Computed values

- gas-phase reaction HfCl₂I₂ + HI → HfClI₃ + HCl: transition-state theory with Eckart tunneling on CCSD(T)//ωB97X-D3(BJ) (remark: the same calculation in ωB97M-V missed its lab check on rates; its basis overbinds saddles with such heavy atoms, so the barrier is probably too low) common logarithm of the high-pressure limiting rate coefficient in cm³ molecule⁻¹ s⁻¹ at 100 °C -18.9, common logarithm of the high-pressure limiting rate coefficient in cm³ molecule⁻¹ s⁻¹ at 200 °C -17.7, common logarithm of the high-pressure limiting rate coefficient in cm³ molecule⁻¹ s⁻¹ at 300 °C -16.9, common logarithm of the high-pressure limiting rate coefficient in cm³ molecule⁻¹ s⁻¹ at 400 °C -16.3
- gas-phase formation of TaH(CH₃)₃Cl and GeH₃Cl from Ta(CH₃)₃Cl₂ and GeH₄ via ligand exchange: transition-state theory with Eckart tunneling on r2SCAN-D4//ωB97X-D3(BJ) (remark: not checked against measurements) common logarithm of the high-pressure limiting rate coefficient in cm³ molecule⁻¹ s⁻¹ at 100 °C -32.4, common logarithm of the high-pressure limiting rate coefficient in cm³ molecule⁻¹ s⁻¹ at 200 °C -28.3, common logarithm of the high-pressure limiting rate coefficient in cm³ molecule⁻¹ s⁻¹ at 300 °C -25.7, common logarithm of the high-pressure limiting rate coefficient in cm³ molecule⁻¹ s⁻¹ at 400 °C -23.8
- the gas-phase ligand exchange WH3(O)F + SiH4 → WH4(O) + SiH3F: transition-state theory with Eckart tunneling on PBE0-D3(BJ)//ωB97X-D3(BJ) (ωB97X-V for some structures) (remark: not checked against measurements) common logarithm of the high-pressure limiting rate coefficient in cm³ molecule⁻¹ s⁻¹ at 100 °C -20.7, common logarithm of the high-pressure limiting rate coefficient in cm³ molecule⁻¹ s⁻¹ at 200 °C -19.2, common logarithm of the high-pressure limiting rate coefficient in cm³ molecule⁻¹ s⁻¹ at 300 °C -18.1, common logarithm of the high-pressure limiting rate coefficient in cm³ molecule⁻¹ s⁻¹ at 400 °C -17.4
- oxidative addition reaction IrH(CO)₃ + CH₃CH₂I → IrH(C₂H₅)I(CO)₃ in the gas phase: transition-state theory with Eckart tunneling on PW6B95-D3(BJ)//ωB97X-D3(BJ) (remark: the same calculation in ωB97M-V missed its lab check on rates; may be far slower at low pressure; backside and radical paths weren't searched) common logarithm of the high-pressure limiting rate coefficient in cm³ molecule⁻¹ s⁻¹ at 100 °C -30.2, common logarithm of the high-pressure limiting rate coefficient in cm³ molecule⁻¹ s⁻¹ at 200 °C -27.1, common logarithm of the high-pressure limiting rate coefficient in cm³ molecule⁻¹ s⁻¹ at 300 °C -25.0, common logarithm of the high-pressure limiting rate coefficient in cm³ molecule⁻¹ s⁻¹ at 400 °C -23.5
- gas-phase formation of WH₄Cl and AlH₂Cl from WH₃Cl₂ and AlH₃ via ligand exchange: transition-state theory with Eckart tunneling on CCSD(T)//ωB97X-D3(BJ) (remark: not checked against measurements; in ωB97M-V at 300 °C it's limited by collisions, so only an upper bound; one step's saddle wasn't found in DFT; part of the path wasn't followed, so the barrier may be higher; overstated, as the saddle lies below the reactants; the pair may be trapped as a complex; strong spin-orbit coupling is left out; its basis overbinds saddles with such heavy atoms, so the barrier is probably too low) common logarithm of the high-pressure limiting rate coefficient in cm³ molecule⁻¹ s⁻¹ at 100 °C -9.4, common logarithm of the high-pressure limiting rate coefficient in cm³ molecule⁻¹ s⁻¹ at 200 °C -9.3, common logarithm of the high-pressure limiting rate coefficient in cm³ molecule⁻¹ s⁻¹ at 300 °C -9.3, common logarithm of the high-pressure limiting rate coefficient in cm³ molecule⁻¹ s⁻¹ at 400 °C -9.3
- protolysis WOF₄ + (CH₃)₃CNH₂ → WO((CH₃)₃CNH)F₃ + HF (gas phase): transition-state theory with Eckart tunneling on r2SCAN-D4//ωB97X-D3(BJ) (remark: the same calculation in ωB97M-V missed its lab check on rates) common logarithm of the high-pressure limiting rate coefficient in cm³ molecule⁻¹ s⁻¹ at 100 °C -18.3, common logarithm of the high-pressure limiting rate coefficient in cm³ molecule⁻¹ s⁻¹ at 200 °C -17.5, common logarithm of the high-pressure limiting rate coefficient in cm³ molecule⁻¹ s⁻¹ at 300 °C -16.9, common logarithm of the high-pressure limiting rate coefficient in cm³ molecule⁻¹ s⁻¹ at 400 °C -16.4
- gas-phase reaction AlCl₃ + HBr → AlBrCl₂ + HCl: transition-state theory with Eckart tunneling on PW6B95-D3(BJ)//ωB97X-D3(BJ) (remark: the same calculation in ωB97M-V missed its lab check on rates; overstated, as the saddle lies below the reactants) common logarithm of the high-pressure limiting rate coefficient in cm³ molecule⁻¹ s⁻¹ at 100 °C -11.2, common logarithm of the high-pressure limiting rate coefficient in cm³ molecule⁻¹ s⁻¹ at 200 °C -11.6, common logarithm of the high-pressure limiting rate coefficient in cm³ molecule⁻¹ s⁻¹ at 300 °C -11.8, common logarithm of the high-pressure limiting rate coefficient in cm³ molecule⁻¹ s⁻¹ at 400 °C -11.9
- gas-phase protolysis Pt(MeCp)(CH3)Cl2 + HCl → Pt(MeCp)Cl3 + CH4: transition-state theory with Eckart tunneling on PW6B95-D3(BJ)//ωB97X-D3(BJ) (remark: the same calculation in ωB97M-V missed its lab check on rates) common logarithm of the high-pressure limiting rate coefficient in cm³ molecule⁻¹ s⁻¹ at 100 °C -35.8, common logarithm of the high-pressure limiting rate coefficient in cm³ molecule⁻¹ s⁻¹ at 200 °C -31.1, common logarithm of the high-pressure limiting rate coefficient in cm³ molecule⁻¹ s⁻¹ at 300 °C -28.0, common logarithm of the high-pressure limiting rate coefficient in cm³ molecule⁻¹ s⁻¹ at 400 °C -25.8